First-principles data

amorphous indium-zinc oxide (1:2 In:Zn), O atom (neighbours Zn at 1.90 Å (which has 5 O), Zn at 1.99 Å (5 O), In at 2.12 Å (6 O), In at 2.27 Å (5 O)), quenched sample no. 7, free of defects, convolved with a 1 eV broadening function, energies calibrated on the observed peak of ZnO; r²SCAN with a full core hole (remark: not checked against measurements; a learned potential made the glass); peak cross-section of the O K-edge absorption (1st of 4 peaks): 0.95 Mb; peak cross-section of the O K-edge absorption (2nd of 4 peaks): 0.91 Mb; peak cross-section of the O K-edge absorption (3rd of 4 peaks): 0.51 Mb; peak cross-section of the O K-edge absorption (4th of 4 peaks): 0.47 Mb
amorphous indium-gallium oxide (1:5 In:Ga), O atom (neighbours Ga at 1.84 Å (which has 4 O), Ga at 1.90 Å (5 O), Ga at 1.98 Å (6 O)), quenched sample no. 1, free of defects, convolved with a 1 eV broadening function, energies calibrated on the observed peak of ZnO; LAK with a full core hole on r²SCAN geometries (remark: not checked against measurements; a learned potential made the glass); peak cross-section of the O K-edge absorption (1st of 3 peaks): 0.94 Mb; peak cross-section of the O K-edge absorption (2nd of 3 peaks): 0.75 Mb; peak cross-section of the O K-edge absorption (3rd of 3 peaks): 0.78 Mb
amorphous indium-gallium oxide (2:1 In:Ga), O atom (of a hydroxyl; neighbours In at 2.13 Å (which has 5 O), In at 2.14 Å (6 O); H at 0.977 Å; 0.98 Å from the defect) at interstitial H (charge +1; as a hydroxyl; nearest metals In at 2.6 Å, In at 2.8 Å, In at 2.8 Å, Ga at 3.3 Å and In at 3.6 Å), 1 eV line broadening, absolute energy scale set by the measured peak of ZnO; LAK with a full core hole on r²SCAN geometries (remark: not checked against measurements; a learned potential made the glass); peak cross-section of the O K-edge absorption (1st of 4 peaks): 0.70 Mb; peak cross-section of the O K-edge absorption (2nd of 4 peaks): 1.10 Mb; peak cross-section of the O K-edge absorption (3rd of 4 peaks): 0.78 Mb; peak cross-section of the O K-edge absorption (4th of 4 peaks): 0.48 Mb
amorphous Ga-Zn oxide (Ga:Zn = 2:1), O atom (neighbours Ga at 1.84 Å (which has 4 O), Ga at 1.86 Å (5 O), Ga at 1.96 Å (5 O)), defect-free, quenched sample 8, 1 eV broadening, energy scale calibrated to ZnO's measured peak; r²SCAN with a full core hole (remark: not checked against measurements; a learned potential made the glass); peak cross-section of the O K-edge absorption (1st of 3 peaks): 1.33 Mb; peak cross-section of the O K-edge absorption (2nd of 3 peaks): 0.77 Mb; peak cross-section of the O K-edge absorption (3rd of 3 peaks): 0.52 Mb
amorphous InGaZnO4 with a low mass density of 5.53 g cm⁻³, O atom (neighbours Ga at 1.88 Å (which has 4 O), Ga at 1.91 Å (4 O), Zn at 2.06 Å (4 O), Zn at 2.40 Å (4 O); 2.29 Å from the defect) at an O vacancy (charge 0; the missing O was bonded to 1 In, 1 Ga and 1 Zn; nearest metals Zn at 2.2 Å, In at 2.2 Å, Ga at 2.6 Å, Zn at 3.2 Å and Zn at 3.3 Å), 1 eV line broadening, absolute energy scale set by the measured peak of ZnO; r²SCAN with a full core hole (remark: not checked against measurements; a learned potential made the glass; it may ionize in a larger cell); peak cross-section of the O K-edge absorption (1st of 2 peaks): 1.54 Mb; peak cross-section of the O K-edge absorption (2nd of 2 peaks): 0.39 Mb
amorphous In-Ga oxide (In:Ga = 1:2), O atom (neighbours Ga at 1.81 Å (which has 4 O), Ga at 1.85 Å (4 O), Ga at 1.91 Å (4 O)), defect-free, quenched sample 7, 1 eV broadening, energy scale calibrated to ZnO's measured peak; r²SCAN with a full core hole (remark: not checked against measurements; a learned potential made the glass); peak cross-section of the O K-edge absorption (1st of 3 peaks): 0.82 Mb; peak cross-section of the O K-edge absorption (2nd of 3 peaks): 1.38 Mb; peak cross-section of the O K-edge absorption (3rd of 3 peaks): 0.41 Mb
amorphous indium-zinc oxide (1:1 In:Zn), O atom (neighbours Zn at 1.94 Å (which has 4 O), In at 2.13 Å (5 O), In at 2.24 Å (5 O), In at 2.24 Å (6 O)), quenched sample no. 6, free of defects, convolved with a 1 eV broadening function, energies calibrated on the observed peak of ZnO; r²SCAN with a full core hole (remark: not checked against measurements; a learned potential made the glass); peak cross-section of the O K-edge absorption (1st of 3 peaks): 1.07 Mb; peak cross-section of the O K-edge absorption (2nd of 3 peaks): 0.69 Mb; peak cross-section of the O K-edge absorption (3rd of 3 peaks): 0.36 Mb
amorphous In-Ga-Zn-O (In:Ga:Zn = 1:4:1), O atom (neighbours Ga at 1.81 Å (which has 4 O), Zn at 1.89 Å (4 O), Zn at 1.98 Å (5 O)), quenched sample no. 5, free of defects, convolved with a 1 eV broadening function, energies calibrated on the observed peak of ZnO; r²SCAN with half a core hole (remark: not checked against measurements; a learned potential made the glass); peak cross-section of the O K-edge absorption (1st of 4 peaks): 1.18 Mb; peak cross-section of the O K-edge absorption (2nd of 4 peaks): 0.97 Mb; peak cross-section of the O K-edge absorption (3rd of 4 peaks): 0.64 Mb; peak cross-section of the O K-edge absorption (4th of 4 peaks): 0.43 Mb
amorphous gallium-zinc oxide (5:1 Ga:Zn), O atom (neighbours Ga at 1.82 Å (which has 4 O), Ga at 1.95 Å (4 O), Zn at 1.99 Å (4 O)), quenched sample no. 6, free of defects, convolved with a 1 eV broadening function, energies calibrated on the observed peak of ZnO; r²SCAN with half a core hole (remark: not checked against measurements; a learned potential made the glass); peak cross-section of the O K-edge absorption (1st of 4 peaks): 1.10 Mb; peak cross-section of the O K-edge absorption (2nd of 4 peaks): 1.02 Mb; peak cross-section of the O K-edge absorption (3rd of 4 peaks): 0.82 Mb; peak cross-section of the O K-edge absorption (4th of 4 peaks): 0.53 Mb
amorphous In-Ga-Zn-O (In:Ga:Zn = 3:1:1), O atom (of a hydroxyl; neighbours In at 2.23 Å (which has 6 O), In at 2.24 Å (6 O), Zn at 2.34 Å (6 O); H at 0.974 Å; 0.97 Å from the defect) at interstitial H (charge +1; as a hydroxyl; nearest metals In at 2.4 Å, Zn at 2.5 Å, Zn at 2.6 Å, In at 2.6 Å and In at 2.6 Å), 1 eV line broadening, absolute energy scale set by the measured peak of ZnO; r²SCAN with a full core hole (remark: not checked against measurements; a learned potential made the glass); peak cross-section of the O K-edge absorption (1st of 2 peaks): 1.27 Mb; peak cross-section of the O K-edge absorption (2nd of 2 peaks): 1.17 Mb
amorphous In-Ga-Zn-O (In:Ga:Zn = 1:3:2), O atom (neighbours Ga at 1.96 Å (which has 5 O), Zn at 2.04 Å (5 O), In at 2.11 Å (6 O), Ga at 2.16 Å (5 O)), quenched sample no. 8, free of defects, convolved with a 1 eV broadening function, energies calibrated on the observed peak of ZnO; r²SCAN with a full core hole (remark: not checked against measurements; a learned potential made the glass); peak cross-section of the O K-edge absorption (1st of 4 peaks): 0.97 Mb; peak cross-section of the O K-edge absorption (2nd of 4 peaks): 0.80 Mb; peak cross-section of the O K-edge absorption (3rd of 4 peaks): 0.56 Mb; peak cross-section of the O K-edge absorption (4th of 4 peaks): 0.47 Mb
amorphous gallium-zinc oxide (1:5 Ga:Zn), O atom (of a hydroxyl; neighbours Zn at 2.02 Å (which has 4 O), Zn at 2.06 Å (5 O), Zn at 2.06 Å (4 O); H at 0.975 Å; 0.97 Å from the defect) at interstitial H (charge +1; as a hydroxyl; nearest metals Zn at 2.4 Å, Zn at 2.4 Å, Zn at 2.5 Å, Zn at 2.6 Å and Zn at 2.8 Å), 1 eV line broadening, absolute energy scale set by the measured peak of ZnO; LAK with a full core hole on r²SCAN geometries (remark: not checked against measurements; a learned potential made the glass; includes a lasting rearrangement of the glass); peak cross-section of the O K-edge absorption (1st of 3 peaks): 1.31 Mb; peak cross-section of the O K-edge absorption (2nd of 3 peaks): 1.27 Mb; peak cross-section of the O K-edge absorption (3rd of 3 peaks): 0.41 Mb
amorphous In-Zn oxide (In:Zn = 1:5), O atom (neighbours Zn at 1.91 Å (which has 4 O), Zn at 1.96 Å (3 O), Zn at 2.03 Å (4 O), In at 2.16 Å (5 O); 2.51 Å from the defect) at an O vacancy (charge 0; the missing O was bonded to 1 In and 3 Zn; nearest metals Zn at 1.7 Å, Zn at 1.7 Å, Zn at 1.7 Å, In at 2.5 Å and In at 3.4 Å), 1 eV broadening, energy scale calibrated to ZnO's measured peak; r²SCAN with a full core hole (remark: not checked against measurements; a learned potential made the glass); peak cross-section of the O K-edge absorption (1st of 2 peaks): 0.96 Mb; peak cross-section of the O K-edge absorption (2nd of 2 peaks): 1.03 Mb
amorphous In-Ga-Zn-O (In:Ga:Zn = 3:2:1), O atom (neighbours Ga at 1.83 Å (which has 4 O), Zn at 2.13 Å (6 O), In at 2.23 Å (5 O), In at 2.29 Å (6 O)), quenched sample no. 5, free of defects, convolved with a 1 eV broadening function, energies calibrated on the observed peak of ZnO; LAK with a full core hole on r²SCAN geometries (remark: not checked against measurements; a learned potential made the glass); peak cross-section of the O K-edge absorption (1st of 2 peaks): 0.86 Mb; peak cross-section of the O K-edge absorption (2nd of 2 peaks): 0.98 Mb
amorphous-phase Ga2O3, O atom (of a hydroxyl; neighbours Ga at 1.89 Å (which has 4 O), Ga at 1.92 Å (4 O); H at 0.973 Å; 0.97 Å from the defect) at interstitial H (charge +1; as a hydroxyl; nearest metals Ga at 2.4 Å, Ga at 2.5 Å, Ga at 2.7 Å, Ga at 3.0 Å and Ga at 3.5 Å), 1 eV line broadening, absolute energy scale set by the measured peak of ZnO; LAK with a full core hole on r²SCAN geometries (remark: not checked against measurements; a learned potential made the glass; includes a lasting rearrangement of the glass); peak cross-section of the O K-edge absorption (1st of 2 peaks): 1.70 Mb; peak cross-section of the O K-edge absorption (2nd of 2 peaks): 1.16 Mb